{"formula": "Mo(110)-(2×1) with 0.5 ML of O in threefold hollow sites", "case": "surface O atom (bonded to 3 Mo, and to Si of the adsorbate; 0.2 Å above the adsorbate-free surface's top heavy atom; one of 2 alike) beside reacted trisilylamine (split into H6NSi3 (on Mo and O) and 3 × H (on Mo)), surface concentration Γ = 0.89 nm⁻²", "xc": "r2SCAN+rVV10", "remark": "other products may be lower", "d_min(O–Mo) [Å]": 2.09, "maximum O–Mo bond length [Å]": 2.25, "r(O_surf–Si_ads) [Å]": 1.69}